compound & symmetry & case & method & result & experiment \\
\hline
NaU$_3$O$_8$ & R$\bar{3}$, no. 148 & - & r2SCAN+U & shear modulus G 44 GPa; tensile modulus 118 GPa & - \\
HfNi$_4$Pt & F$\bar{4}$3m, no. 216 & - & r²SCAN & shear modulus G 108 GPa; tensile modulus 280 GPa & - \\
CuNiF$_4$ & P2$_1$/c, no. 14 & - & r²SCAN & shear modulus G 36 GPa; tensile modulus 98 GPa & - \\
orthorhombic BaF2 & Pnma & - & r²SCAN & shear modulus G 21 GPa; tensile modulus 56 GPa & BaF2 (Fm-3m): Young's modulus 65.8 GPa; BaF2 (fluorite, Fm-3m): shear modulus 25.1 GPa \\
CsLaO$_2$ & P6$_3$/mmc, no. 194 & - & r2SCAN+rVV10 & shear modulus G 32 GPa; tensile modulus 84 GPa & - \\
Ti$_2$WRu$_4$Si & P4/mmm, no. 123 & - & r²SCAN & shear modulus G 123 GPa; tensile modulus 321 GPa & - \\
HfTi2N3Cl3 & Aea2 & - & r2SCAN+rVV10 & shear modulus G 22 GPa; tensile modulus 58 GPa & - \\
LaPtSn & Imm2 & - & r²SCAN & shear modulus G 34 GPa; tensile modulus 90 GPa & - \\
V3Mn3B2C & P-62m & - & GGA-PBE & shear modulus G 204.7 GPa & - \\
A15 V3Sn & Pm-3n & - & GGA-PBE & shear modulus G 15 GPa; tensile modulus 44 GPa & - \\
CoNiSi & Pnma & - & r²SCAN & shear modulus G 106.4 GPa; tensile modulus 276 GPa & - \\
anti-post-perovskite V$_3$PN & - & - & r²SCAN & shear modulus G 121 GPa; tensile modulus 312 GPa & - \\
Ni$_7$Pt$_2$Al$_7$ & R$\bar{3}$m, no. 166 & - & GGA-PBE & shear modulus G 43.6 GPa; tensile modulus 120 GPa & - \\
CsSnF5 & C2/m & - & r²SCAN & shear modulus G 14 GPa; tensile modulus 36 GPa & - \\
KSnI$_3$ (potassium tin iodide) & Cmcm, no. 63 & - & r²SCAN & shear modulus G 7 GPa; tensile modulus 18 GPa & - \\
TlCdCl$_3$ (thallium cadmium chloride) & Pnma, no. 62 & - & r²SCAN & shear modulus G 10 GPa; tensile modulus 28 GPa & - \\
RbIn$_2$SbO$_6$ & C2/m, no. 12 & - & r²SCAN & shear modulus G 26 GPa; tensile modulus 68 GPa & - \\
NaCoP & P4/nmm, no. 129 & - & r²SCAN & shear modulus G 40 GPa; tensile modulus 99 GPa & - \\
VSiP & C2/m & - & r²SCAN & shear modulus G 96 GPa; tensile modulus 233 GPa & - \\
NbVC2 & I41/amd & no spin & r²SCAN & shear modulus G 207 GPa; tensile modulus 508 GPa & - \\
NdMo$_2$SiN & Cmcm, no. 63 & - & GGA-PBE & shear modulus G 76 GPa; tensile modulus 198 GPa & - \\
Ca2AuZnGe2 & Pmc21 & - & r²SCAN & shear modulus G 41 GPa; tensile modulus 102 GPa & - \\
Ni$_2$AlSi & Pmc2$_1$, no. 26 & - & GGA-PBE & shear modulus G 59.9 GPa; tensile modulus 158 GPa & - \\
Zr$_3$Co$_3$Ge$_3$H$_2$ & P$\bar{6}$2m, no. 189 & - & r²SCAN & shear modulus G 97 GPa; tensile modulus 245 GPa & - \\